First-principles data

Q: What does TASK on r2SCAN geometries give for MgZnO2 (Pmc21) with Ce on 6.25% of the Mg sites (1.3×10²¹ cm⁻³) (ordered alloy, periodic array of neutral dopants, at the undoped r2SCAN lattice, no spin-orbit coupling) (remark: not checked against measurements)?
A: The fraction of the conduction band edge state on cerium is 5.0 % and the conduction-band-edge spin splitting ΔE_c (minority − majority) is 0.037 eV.